At the HSE06 level, the La_Sr defect in tetragonal SrCa2Ga2 (I4/mmm) (1-in-5 replacement) shows a ΔE_sub of -0.2 eV. According to r2SCAN+D3(BJ), the Br_S defect in trigonal Hf2TiSSe5 (P3m1) (1-in-4 replacement) has a length of lattice vector a of 3.666 angstrom, a length of lattice vector c of 18.39 angstrom, an average bond length at the dopant site (3 nearest neighbors) of 2.777 angstrom and a change in cell volume per atom of 0.517 %.